First-principles data

amorphous InGaZnO4 quenched at 3 K/ps, Zn atom (bonded to 4 O; 3.54 Å from the defect) at an O vacancy (charge +2; the missing O was bonded to 3 Ga; nearest metals Ga at 1.7 Å, Ga at 2.1 Å, Ga at 2.7 Å, Ga at 2.7 Å and In at 3.3 Å)
functional: LAK on r²SCAN geometries
remark: such values missed their lab check; a learned potential made the glass; includes a lasting rearrangement of the glass
⁶⁷Zn quadrupole coupling constant (C_Q): -13.4 MHz